DFT results

Q: What does LDA give for ZnSr$_{2}$S$_{2}$F$_{2}$ (space group P-4m2, tetragonal) (remark: doubtful)?
A: The direction-averaged hole mass m$_{h}$ (harmonic mean) is 0.900 m0.

Task: estimate the vdW-DF3-opt2 result for Hf$_{2}$SnSiO$_{8}$ (space group P2/m, monoclinic).
Answer: direction-averaged hole mass m$_{h}$ (harmonic mean) 1.896 m0

Task: estimate the r²SCAN result for GaAsO$_{4}$ (gallium orthoarsenate) (space group Cmmm, orthorhombic).
Answer: direction-averaged hole mass m$_{h}$ (harmonic mean) 1.335 m0, polycrystalline shear modulus in the Voigt-Reuss-Hill approximation 125.2 GPa, polycrystalline Young's modulus (Hill) 315.9 GPa, isotropic Poisson ratio (VRH) 0.262, speed of sound (longitudinal, polycrystalline) 8.016 km/s and polycrystalline transverse sound velocity 4.556 km/s

Task: estimate the N12 result for ZnMg$_{3}$S$_{2}$Te$_{2}$ (space group R3m, rhombohedral).
Answer: direction-averaged hole mass m$_{h}$ (harmonic mean) 0.403 m0

Task: estimate the GGA-PBEsol result for ZrLiAsO$_{5}$ (space group C2/c, monoclinic) (remark: doubtful).
Answer: direction-averaged hole mass m$_{h}$ (harmonic mean) 0.737 m0

Q: What does LDA give for ScCu2YO4 (space group P-3m1) (remark: doubtful)?
A: The direction-averaged hole mass m$_{h}$ (harmonic mean) is 1.766 m0.

Q: What does r²SCAN give for Zn$_{3}$CdS$_{2}$Te$_{2}$ (space group R3m, rhombohedral) (remark: doubtful: the gap is so narrow that the bands may be inverted)?
A: The direction-averaged hole mass m$_{h}$ (harmonic mean) is 0.260 m0.

Task: estimate the r²SCAN result for NbTl$_{2}$FrSe$_{2}$S$_{2}$ (space group Fmm2, orthorhombic).
Answer: direction-averaged hole mass m$_{h}$ (harmonic mean) 0.601 m0, ω$_{max}$(Γ) of the simulation cell 435.7 cm^-1 and mixing enthalpy with respect to I-42m FrTl$_{2}$NbS$_{4}$ and I-42m FrTl$_{2}$NbSe$_{4}$ -13.65 meV/atom